Simulation summary

According to r2SCAN+rVV10, a free-standing SnO2(101) thin film (rutile, P42/mnm, 4 cation layers) (no adsorbates) (remark: not checked against measurements) has a vertical distance from cation layer 1 to cation layer 2, counted from the surface and averaged over the upper and lower faces of 2.601 angstrom and a vertical distance from cation layer 2 to cation layer 3, counted from the surface and averaged over the upper and lower faces of 2.680 angstrom. At the r2SCAN+rVV10 level, a free-standing (-101) film of 12 cation layers cut from monoclinic (P21/c) Hf0.5Zr0.5O2 (Hf and Zr in alternate planes, bare) (remark: not checked against measurements) shows a vertical distance from cation layer 1 to cation layer 2, counted from the surface and averaged over the upper and lower faces of 1.789 angstrom, a vertical distance from cation layer 2 to cation layer 3, counted from the surface and averaged over the upper and lower faces of 1.938 angstrom, a vertical distance from cation layer 3 to cation layer 4, counted from the surface and averaged over the upper and lower faces of 1.998 angstrom, a vertical distance from cation layer 4 to cation layer 5, counted from the surface and averaged over the upper and lower faces of 1.954 angstrom, a vertical distance from cation layer 5 to cation layer 6, counted from the surface and averaged over the upper and lower faces of 1.974 angstrom and a vertical distance from cation layer 6 to cation layer 7, counted from the surface and averaged over the upper and lower faces of 1.973 angstrom. At the r2SCAN+rVV10 level, free-standing rs-MgO(100) (bulk space group Fm-3m, thickness of 8 cation layers) (clean film held at +2% biaxial lattice strain) (remark: not checked against measurements) shows a vertical distance from cation layer 1 to cation layer 2, counted from the surface and averaged over the upper and lower faces of 2.047 angstrom, a vertical distance from cation layer 2 to cation layer 3, counted from the surface and averaged over the upper and lower faces of 2.077 angstrom, a vertical distance from cation layer 3 to cation layer 4, counted from the surface and averaged over the upper and lower faces of 2.070 angstrom and a vertical distance from cation layer 4 to cation layer 5, counted from the surface and averaged over the upper and lower faces of 2.072 angstrom. At the r2SCAN+rVV10 level, a free-standing (001) slab of monoclinic (P21/c) HfO2 with 2 cation layers (bare slab, in-plane cell relaxed, areas from the unrelaxed cell) (remark: not checked against measurements; the film left that phase as it relaxed, and what it became depends on the search) shows a vertical distance from cation layer 1 to cation layer 2, counted from the surface and averaged over the upper and lower faces of 2.389 angstrom.